When tetragonal NaInO [P4/mmm, tetragonal] ((001) biaxial strain, ε = -1%) is calculated with PET-OMAD-S (machine-learned potential), the E_strain is 1.123 meV atom⁻¹ and the average in-plane stress (tensile positive) is -1.080 GPa.
We ran MACE-MPA-0 (machine-learned potential) on orthorhombic ReW3 [Immm, orthorhombic] (uniaxial [001] strain of +1.5%) and found that its E_strain is 4.130 meV atom⁻¹ and its uniaxial stress (+ tensile, − compressive) is 5.562 GPa.
We ran MACE-MPA-0 (machine-learned potential) on monoclinic V2LiNaSe4 [P2/m, monoclinic] (uniaxial [001] strain of +1.5%) and found that its E_strain is 0.747 meV atom⁻¹ and its uniaxial stress (+ tensile, − compressive) is 0.811 GPa.
When orthorhombic Al5Ni3CoRu [Amm2, orthorhombic] (uniaxial [010] strain of +3%) is calculated with PET-OMat-S (machine-learned potential), the E_strain is 6.873 meV atom⁻¹ and the uniaxial stress (+ tensile, − compressive) is 5.955 GPa.
When tetragonal Ti2SrCaO6 [P4mm, tetragonal] ((001) biaxial strain, ε = -1.5%) is calculated with rigid-ion Morse (force field) (remark: doubtful), the E_strain is 4.886 meV atom⁻¹ and the average in-plane stress (tensile positive) is -4.569 GPa.
When tetragonal Hg2Cu10Sb4S13 [I-42m, tetragonal] ((001) biaxial strain, ε = +2%) is calculated with DFT-PBEsol, the E_strain is 3.767 meV atom⁻¹ and the average in-plane stress (tensile positive) is 1.623 GPa.
When ZrTi3O8 [C222] (-2.4% uniaxial strain along [001]) is calculated with rigid-ion Morse (force field), the E_strain is 4.935 meV atom⁻¹ and the uniaxial stress (+ tensile, − compressive) is -5.369 GPa.
When rhombohedral AlInZn3O6 [R3m, rhombohedral] (+1% biaxial strain in (0001), no Poisson relaxation) is calculated with PET-OMat-S (machine-learned potential), the E_strain is 2.420 meV atom⁻¹ and the average in-plane stress (tensile positive) is 3.147 GPa.
When zinc-blende AlAs [F-43m, cubic] ((001) biaxial strain, ε = -1.5%) is calculated with CHGNet 0.3.0+D3(BJ) (machine-learned potential), the E_strain is -0.864 meV atom⁻¹ and the average in-plane stress (tensile positive) is 0.057 GPa.
We ran CHGNet 0.3.0 (machine-learned potential) on an atomically thin sheet of NiO (both in-plane lattice constants changed by +1.5%) and found that its E_strain is 2.723 meV atom⁻¹ and its mean normal membrane stress (tension positive) is 0.841 N/m.
When cubic AlGa3N4 [P-43m, cubic] ((001) biaxial strain, ε = +1%) is calculated with DFT-PBEsol, the E_strain is 1.707 meV atom⁻¹ and the average in-plane stress (tensile positive) is 2.517 GPa.
When rock-salt RbBr [Fm-3m, cubic] ((110) biaxial strain, ε = -1.5%) is calculated with MACE-MPA-0+D3(BJ) (machine-learned potential), the E_strain is 1.188 meV atom⁻¹ and the average in-plane stress (tensile positive) is -0.319 GPa.
We ran DFT-PBEsol on orthorhombic Mo2W [Fmmm, orthorhombic] (uniaxial [001] strain of +2%) (remark: doubtful) and found that its E_strain is 5.875 meV atom⁻¹.
We ran rev-vdW-DF2 on trigonal GeBiSb3Te7 [P3m1, trigonal] (uniaxial [1-100] strain of -0.8%) and found that its E_strain is 0.415 meV atom⁻¹ and its uniaxial stress (+ tensile, − compressive) is -0.460 GPa.
When an atomically thin sheet of SnGeSe4 (both in-plane lattice constants changed by -1.2%) is calculated with DFT-PBE, the E_strain is 3.221 meV atom⁻¹ and the mean normal membrane stress (tension positive) is -1.056 N/m.
We ran PET-MAD-S 1.6 (machine-learned potential) on rhombohedral In2Sc2YN5 [R3m, rhombohedral] ((0001) biaxial strain, ε = -1.5%) and found that its E_strain is 7.438 meV atom⁻¹ and its average in-plane stress (tensile positive) is -6.581 GPa.
When trigonal Zr2Hf3S5Te5 [P3m1, trigonal] ((0001) biaxial strain, ε = +1.5%) is calculated with r²SCAN+D3(BJ), the E_strain is 3.594 meV atom⁻¹ and the average in-plane stress (tensile positive) is 1.561 GPa.
When trigonal Ge7Si [P3m1, trigonal] (uniaxial strain ∥ [11-20]: -2.25%, transverse dimensions constant) is calculated with Tersoff (force field), the E_strain is 5.717 meV atom⁻¹ and the uniaxial stress (+ tensile, − compressive) is -3.691 GPa.
When marcasite FeS2 [Pnnm] (+1.5% biaxial strain in the (001) plane) is calculated with DFT-PBE, the E_strain is 5.879 meV atom⁻¹ and the average in-plane stress (tensile positive) is 4.708 GPa.
We ran PET-OMat-S (machine-learned potential) on monoclinic PtPd2Li2SN8 [C2/m, monoclinic] (under +2.25% shear between [010] and [001]) and found that its E_strain is 0.625 meV atom⁻¹ and its τ_shear is 0.748 GPa.
We ran GFN1-xTB (tight binding) on 4H-Ge ((0001) biaxial strain, ε = +3%) and found that its E_strain is 17.48 meV atom⁻¹ and its average in-plane stress (tensile positive) is 3.518 GPa.
When trigonal SnMo3S5Se3 [P3m1, trigonal] (uniaxial [11-20] strain of -1%) is calculated with PBE+D3(BJ), the E_strain is 1.138 meV atom⁻¹ and the uniaxial stress (+ tensile, − compressive) is -1.787 GPa.
When hawleyite (CdS) (uniaxial [111] strain of +1.5%) is calculated with DFT-PBE, the E_strain is 1.122 meV atom⁻¹ and the uniaxial stress (+ tensile, − compressive) is 1.031 GPa.
We ran PET-OMat-S+D3(BJ) (machine-learned potential) on trigonal Sn4S7Se [P3m1, trigonal] (uniaxial [0001] strain of +1.5%) and found that its E_strain is 0.404 meV atom⁻¹ and its uniaxial stress (+ tensile, − compressive) is 0.333 GPa.
We ran SevenNet-0 (machine-learned potential) on orthorhombic VTiGe2 [Pmm2, orthorhombic] (under +0.75% shear between [001] and [010]) (remark: doubtful: it relaxed to a cell whose proportions differ from the given one's by over 8%) and found that its E_strain is 0.226 meV atom⁻¹ and its τ_shear is 0.607 GPa.
We ran PET-MAD-S 1.6 (machine-learned potential) on orthorhombic CaSrSi [Pnma, orthorhombic] ((001) biaxial strain, ε = +1%) and found that its E_strain is 1.298 meV atom⁻¹ and its average in-plane stress (tensile positive) is 0.678 GPa.
We ran AM05 on ZrTiO4 [I-4m2] (+4.5% biaxial strain in the (001) plane, other dimensions held) and found that its E_strain is 63.75 meV atom⁻¹ and its average in-plane stress (tensile positive) is 15.64 GPa.
When an atomically thin sheet of GeSe (both in-plane lattice constants changed by +1%) is calculated with DFT (LDA), the E_strain is 1.748 meV atom⁻¹ and the mean normal membrane stress (tension positive) is 0.723 N/m.
We ran SevenNet-0 (machine-learned potential) on MnPtPdNi [Pmmm] (+3.6% shear strain between [001] and [100]) and found that its E_strain is 3.943 meV atom⁻¹ and its τ_shear is 2.560 GPa.
When tetragonal LuOI [P4/nmm, tetragonal] ((001) biaxial strain, ε = +2%) is calculated with PBE+D3(BJ) (remark: doubtful), the E_strain is 8.370 meV atom⁻¹.
When orthorhombic ZnMgO2 [Pmmn, orthorhombic] ((010) biaxial strain, ε = +1%) is calculated with PET-OMat-S (machine-learned potential), the E_strain is 1.387 meV atom⁻¹ and the average in-plane stress (tensile positive) is 2.170 GPa.
We ran PET-MAD-S 1.6 (machine-learned potential) on orthorhombic PtTi2Ba4O10 [Cmce, orthorhombic] (uniaxial strain ∥ [010]: +3%, transverse dimensions constant) and found that its E_strain is 6.263 meV atom⁻¹ and its uniaxial stress (+ tensile, − compressive) is 4.203 GPa.